Calculated properties

* amorphous In-Ga-Zn-O (In:Ga:Zn = 1:2:1), O atom (bonded to 2 Ga and 1 Zn; 3.70 Å from the defect) at interstitial H (charge -1; as H on metal; nearest metals In at 1.8 Å, In at 2.6 Å, In at 3.2 Å, In at 3.4 Å and Ga at 3.4 Å): DFT-r2SCAN (remark: such values missed their lab check; a learned potential made the glass; usually not the lowest form at this charge; the sign means little, as η is near 1) ¹⁷O quadrupole coupling C_Q (eQV_zz/h) -5.14 MHz, EFG asymmetry parameter η 0.94
* amorphous HfO<sub>2</sub> with 6.7 OH per 100 Å² of surface, reaction O-[C3H9Si]* + HfCpCl3 → O-Hf(C5H5)Cl2* + [C3H9Si]Cl (HfCpCl3 = trichloro(cyclopentadienyl)hafnium) at a full inhibitor layer of (dimethylamino)trimethylsilane (bound by SiMe3(NMe2) + H* → SiC3H9* + C2H7N; 2.5 per nm²), less one molecule per cell,, 1.19 nm² cell, gas at 10 Pa: transition-state theory on optB88-vdW//r2SCAN+rVV10 (remark: not checked against measurements; one patch of a glass that a learned potential made; with estimated vibrations) common logarithm of the net per-site reaction rate in s⁻¹ at 150 °C, competition from other reactions ignored -13.1, common logarithm of the net per-site reaction rate in s⁻¹ at 250 °C, competition from other reactions ignored -10.8, common logarithm of the net per-site reaction rate in s⁻¹ at 350 °C, competition from other reactions ignored -9.5
* Si(100)-(2×1) slab with one H per dimer atom, after 0.8 HF molecules per nm² are adsorbed, 1.18 nm² cell: r2SCAN+rVV10 (remark: a rebuilt layer, which a real surface needn't reach) Bader charge state (average net charge) of newly added H attached to 1 Si -0.67 e, d(H-Si), mean for added H bonded to 1 Si 1.493 angstrom
* H-terminated Si(001)-(2×1) with one monolayer of Ge on top, bare only at the reaction site, reaction Cl* + H* → HCl(g) (recombinative desorption) at neighbouring atoms of two dimers in one row (Ge-Cl and Ge-H), 2.36 nm² cell: RPBE//r2SCAN+rVV10 (remark: not checked against measurements) reaction energy with products at infinite separation 1.92 eV
* cyclo[CH<sub>2</sub>CH<sub>2</sub>CH<sub>2</sub>CH<sub>2</sub>CH<sub>2</sub>CH<sub>2</sub>CHCH] adsorbate on the Al-terminated θ-CuAl<sub>2</sub>(001) facet: rev-vdW-DF2 (remark: this method missed its lab check on binding energies) ΔG of adsorption at 200 °C and a pressure of 10 Pa, harmonic adsorbate model 0.17 eV, ΔG of adsorption at 300 °C and a pressure of 10 Pa, harmonic adsorbate model 0.46 eV, ΔG of adsorption at 400 °C and a pressure of 10 Pa, harmonic adsorbate model 0.74 eV
* monoclinic (P21/c) Hf0.5Zr0.5O2 with Ba on 3.12% of the cation sites and compensating vacancies on 1.56% of the O sites, clamped to the polar phase's (111) plane at 0% biaxial strain, in its own lowest orientation, one quasi-random Zr16Hf15BaO63 cell: DFT-PBEsol (remark: not checked against measurements; linear only in small fields) average clamped static dielectric constant 26.1, out-of-plane static dielectric constant at constant strain, long axis about 55° and twofold axis about 55° off the film normal, the normal lying in its acute angle 25.0, lowest principal clamped static permittivity ε^S 17.9, intermediate principal clamped static permittivity ε^S 25.2, largest principal low-frequency dielectric constant, clamped (fixed strain) 35.1
* methylated amorphous SiO2 (a model of SiOCH), with 2.8 Si-CH3 and 1.4 OH per nm², reaction O-H* + Ru(EtCp)2 → O-Ru(EtCp)* + EtCpH (Ru(EtCp)2 = bis(ethylcyclopentadienyl)ruthenium) at a full inhibitor layer of (tert-butyl)(dimethylamino)dimethylsilane (bound by SiMe2(tBu)(NMe2) + H* → SiC6H15* + C2H7N; 0.7 per nm²), 1.45 nm² cell, gas at 10 Pa: transition-state theory on r2SCAN+rVV10 (remark: not checked against measurements; one patch of a glass that a learned potential made; the slab may have a lower form; with estimated vibrations) common logarithm of the net per-site reaction rate in s⁻¹ at 150 °C, competition from other reactions ignored -24.9, common logarithm of the net per-site reaction rate in s⁻¹ at 250 °C, competition from other reactions ignored -19.3, common logarithm of the net per-site reaction rate in s⁻¹ at 350 °C, competition from other reactions ignored -15.7
* regular Si-O bond near the interface of HfO2/SiO2 on Si(001), 1.7 Å into the amorphous SiO2 from interface 1, the upper (001) face of Si against SiO2, total charge 0, reaction: among the atoms of Si-O + H2, a step that breaks Hf-H and H-H and forms O-H and Si-H: r2SCAN + harmonic transition-state theory (remark: one path at one site in one model; a more direct path may be much lower; only H's modes are counted; no tunnelling; not checked against measurements) k<sub>H</sub>/k<sub>D</sub> for the forward reaction at 125 °C 1.6, k<sub>H</sub>/k<sub>D</sub> for the forward reaction at 400 °C 1.8, hydrogen/deuterium rate ratio of the back reaction at 125 °C 3.3, hydrogen/deuterium rate ratio of the back reaction at 400 °C 2.2
* Li<sub>2</sub>BaSi (Pmmn, no. 59), r2SCAN structure, axes a < c < b: r2SCAN + Boltzmann transport with a constant mean free path (remark: this method missed its lab check; its Fermi surface is small, so slight doping could change this greatly; the mean Hall coefficient's sign depends on the scattering that is assumed; the bands' parts of the mean Hall coefficient nearly cancel, so unequal scattering could change even its sign; so anisotropic that a polycrystal's value can lie far from the mean) ordinary Hall coefficient for B ∥ a and ω<sub>cτ</sub> ≪ 1 at 295 K (R<sub>H</sub> < 0 for electrons) -114 ×10⁻¹⁰ m³/C, ordinary Hall effect (OHE) coefficient in a weak b-axis magnetic field at 295 K (negative for electrons) -131 ×10⁻¹⁰ m³/C, normal Hall coefficient at 295 K in a weak magnetic field parallel to c (negative for n-type conduction) 276 ×10⁻¹⁰ m³/C, orientationally averaged weak-field ordinary Hall coefficient at 295 K 10.5 ×10⁻¹⁰ m³/C
* cubic Y2O3 (Ia-3), Ag on Y's site, on the 8a site with 6 O neighbours at a mean 2.28 Å, in the growth that favours it most, with chemical potentials relative to the elements of 0 eV for Ag and -8.04 eV for Y: r2SCAN with HSE06 band edges (remark: not checked against measurements) ΔE<sub>f</sub>(q = +2) with the Fermi energy at the VBM 0.35 eV, ΔE<sub>f</sub>(q = +1) with the Fermi energy at the VBM 1.20 eV, ΔE<sub>f</sub>(q = 0) with the Fermi energy at the VBM 2.46 eV, ΔE<sub>f</sub>(q = -1) with the Fermi energy at the VBM 4.50 eV, ΔE<sub>f</sub>(q = -2) with the Fermi energy at the VBM 7.15 eV, ΔE<sub>f</sub>(q = -3) with the Fermi energy at the VBM 12.96 eV
* β-Ga2O3 (C2/m) with Br on 2.78% of the O sites (1.6×10²¹ cm⁻³), periodic array of neutral dopants, site beside 3 Ga (1 of them tetrahedral), at the undoped r2SCAN lattice, no spin-orbit coupling: HSE06 on r2SCAN geometries (remark: not checked against measurements; forms that distort the whole host were lower) M<sub>rms</sub>·V<sub>cell</sub> for dopant scattering of electrons (q = 0.67 Å⁻¹, states 1.21 eV from E<sub>c</sub>) 66 eV Å³
* N diffusion along the Σ3 (111)[1-10] symmetric tilt grain boundary in fcc Rh: DFT-PBEsol (remark: the same calculation in r2SCAN missed its lab check) energy of substitutional N relative to the lowest-energy N configuration there 1.04 eV, energy of interstitial N above the most favourable N configuration there 0.00 eV
* bare Cu(111), reaction Hhfac → hfac* + H* (by O-H scission; Hhfac = hexafluoroacetylacetone (enol)), 0.88 nm² cell: rev-vdW-DF2//r2SCAN+rVV10 (remark: not checked against measurements) reaction energy to the adsorbed products, relative to the separated reactants -0.52 eV
* [Hg(H<sub>2</sub>O)<sub>6</sub>]²⁺ + NH<sub>2</sub>OH ⇌ [Hg(NH<sub>2</sub>OH)(H<sub>2</sub>O)<sub>5</sub>]²⁺ + H<sub>2</sub>O in water, ligand, in any protonation state: hydroxylamine: r2SCAN-D4/SMD//B3LYP-D4 with 12 explicit outer waters (remark: the same calculation in ωB97M-V/SMD missed its lab check; the method's mean absolute error on like measurements is 1.9 log units) log10 K<sub>assoc</sub> at T = 25 °C 6.6
* pair of neutral W and Ir atoms in vacuum, lowest electronic state found, the interaction energy over the bare nuclei's repulsion: scalar-relativistic r2SCAN (remark: not checked against measurements) V(r)/[Z₁Z₂e²/(4πε₀r)] at a separation of 1 Å 0.00348
* C dangling bond (backed by three C, a C on a Si site of the top layer) with added F near the interface of SiO2 on the polar faces of 4H-SiC (model 4), 1.1 Å into the 4H-SiC from interface 1, the Si face, (0001), of 4H-SiC against SiO2: HISS (remark: one site in one model; shallow levels aren't counted; a lower structure may be missing) charge state stable throughout the bandgap of 4H-SiC 0.00 e